ZnMg2BN3 in No. 194 by optB86b-vdW -> directional harmonic mean hole mass ⟨1/m_h*⟩⁻¹ 0.439 m_e
Pb6S5Te in C2/m by r2SCAN+rVV10 (remark: doubtful) -> directional harmonic mean hole mass ⟨1/m_h*⟩⁻¹ 0.137 m_e
ScSbF6 in No. 12 by PBEsol (remark: doubtful) -> directional harmonic mean hole mass ⟨1/m_h*⟩⁻¹ 0.813 m_e
SnCu2BeSe2S2 in No. 5 by LDA -> directional harmonic mean hole mass ⟨1/m_h*⟩⁻¹ 0.185 m_e, alloy formation enthalpy from the I-4 parent compounds BeCu2SnSe4 and BeCu2SnS4 7.110 meV/atom
WMo3O12 in No. 8 by r2SCAN (remark: doubtful) -> directional harmonic mean hole mass ⟨1/m_h*⟩⁻¹ 1.741 m_e
Pb3Mg2S4Se in No. 160 by TASK -> directional harmonic mean hole mass ⟨1/m_h*⟩⁻¹ 0.928 m_e
Sc2YN3 in Pmmn by r2SCAN -> directional harmonic mean hole mass ⟨1/m_h*⟩⁻¹ 0.359 m_e, Voigt–Reuss–Hill shear modulus 147.8 GPa, Hill-averaged Young's modulus 353.6 GPa, isotropic Poisson ratio (VRH) 0.197, longitudinal sound velocity v_l (polycrystalline) 8.963 km s⁻¹
Mg2AlNbO6 in I4/m by PBEsol (remark: doubtful) -> directional harmonic mean hole mass ⟨1/m_h*⟩⁻¹ 0.958 m_e
LuCsTe2 in No. 166 by AM05 -> directional harmonic mean hole mass ⟨1/m_h*⟩⁻¹ 0.292 m_e
HgLi2GeTe4 in No. 121 by r2SCAN -> directional harmonic mean hole mass ⟨1/m_h*⟩⁻¹ 0.297 m_e
Zn3TeS2 in No. 24 by rVV10+U -> directional harmonic mean hole mass ⟨1/m_h*⟩⁻¹ 0.399 m_e
BeNaP in No. 129 by AK13 -> directional harmonic mean hole mass ⟨1/m_h*⟩⁻¹ 0.524 m_e